First-principles data

β-Si3N4 (P63/m), interstitial Ti, charge +2, spin 1, about S6 symmetry | PBEsol on HSE06 geometries | combined contribution of all nitrogen atoms to the net spin magnetisation: 0.18 electrons | combined contribution of all silicon atoms to the net spin magnetisation: 0.14 electrons | combined contribution of all titanium atoms to the net spin magnetisation: 1.69 electrons
sinoite (disilicon dinitride oxide), oxygen divacancy, charge state -1, total spin 1/2, point group approx. Cs | r2SCAN on HSE06 geometries | combined contribution of all nitrogen atoms to the net spin magnetisation: 0.27 electrons | combined contribution of all oxygen atoms to the net spin magnetisation: 0.03 electrons | combined contribution of all silicon atoms to the net spin magnetisation: 0.70 electrons